With G0W0@r²SCAN, we obtain for Ti₈N₅ in P-4m2 a lifetime of electrons at 2 eV by G0W0 of 4.5 fs, an inelastic mean free path of electrons at 2 eV by G0W0 of 0.9 nm, an inelastic mean free path of electrons at 5 eV by G0W0 of 0.3 nm, a lifetime of holes at 2 eV by G0W0 of 3.9 fs and an inelastic mean free path of holes at 2 eV by G0W0 of 1.1 nm.

With r²SCAN, we obtain for YNiC₂ in Amm2 a magnetic moment of 0.00 μB/atom.

With r²SCAN, static, by perturbation theory, we obtain for Na₆ScTa₃Si₆O₂₄ in P1 a largest static d for like polarisations of 0.61 pm/V and a powder-averaged static d of 0.315 pm/V.

With r²SCAN, we obtain for a (001)-oriented Pm₃Nb₂N₆ surface in I4/mmm a work function of 2.84 eV.

With r²SCAN, we obtain for BaGaGe in P6₃/mmc a density of 5.55 g/cm³, an energy above competing phases of -6 meV/atom, a cohesive energy of 3.57 eV/atom and a states at Fermi level of 0.45 per eV per atom.

Calculations on PbSnTe2 in R-3m (temperature: 600, bands: hse06) with Boltzmann transport with scattering in proportion to the density of states (r²SCAN's bands fitted to HSE06's, with spin-orbit coupling) yield a Seebeck coefficient without doping at 600 K, with scattering in proportion to the density of states of -8 μV/K.

Calculations on beta-Na₂ThF₆ with r²SCAN yield a quadrupole coupling of ²²⁹Th of 181.4 MHz.

With r²SCAN, we obtain for a (011)-oriented Li₂LaAu surface in Pmmn a work function of 2.61 eV.

Calculations on CuNiV₄O₁₂ in C2 with r²SCAN+U (remark: without scattering by spins) yield a lattice thermal conductivity along a at 300 K by the Boltzmann equation in r2SCAN+U of 2.04 W/(m K), a lattice thermal conductivity along b at 300 K by the Boltzmann equation in r2SCAN+U of 2.09 W/(m K), a lattice thermal conductivity along c at 300 K by the Boltzmann equation in r2SCAN+U of 2.74 W/(m K), a lattice thermal conductivity in its best direction at 300 K by the Boltzmann equation in r2SCAN+U of 2.80 W/(m K) and a mean lattice thermal conductivity with one isotope of each element at 300 K by the Boltzmann equation in r2SCAN+U of 2.20 W/(m K).

Calculations on defect chalcopyrite HgGa₂Te₄ in I-4 with r²SCAN+rVV10 yield a magnetic moment of 0.00 μB/atom.

With r²SCAN, we obtain for MoCrAl₂B₂ in Amm2 a formation energy of -0.38 eV/atom.

Calculations on the (131) surface of LiSr2Fe2N3 in C2/c with r²SCAN yield a surface energy of 1.18 J/m2.

Calculations on Sc3SeS2 in P63/mmc with r²SCAN yield a volume of 18.6 Å³/atom.

Calculations on stannite Cu2CdSiTe4 in I-42m with HSE06 with independent particles, at long wavelengths yield a long-wave birefringence by independent particles on HSE06's bands of 0.072 and a long-wave refractive index by independent particles on HSE06's bands of 2.94.

With r²SCAN, we obtain for Sc2TeO6 in P212121 a lattice thermal conductivity in its best direction at 300 K by the Boltzmann equation in r2SCAN of 6.51 W/(m K).

With AMSET without the carriers' screening of phonons (r²SCAN's bands fitted to HSE06's, with spin-orbit coupling), we obtain for stannite Cu2ZnGeS4 in I-42m (temperature: 300, bands: hse06, carriers: electrons, doping: 19) a mobility of electrons at 300 K by AMSET of 451 cm²/(V s), a mobility of electrons at 300 K by AMSET along the second-best axis of 451 cm²/(V s), a share of polar phonons in the pure crystal's scattering of electrons at 300 K of 94 %, a rate at which polar phonons scatter electrons in the pure crystal at 300 K of 16.3 per ps, a mobility with 10¹⁹ electrons per cm³ at 300 K by AMSET of 178 cm²/(V s) and a conductivity with 10¹⁹ electrons per cm³ at 300 K by AMSET of 285 S/cm.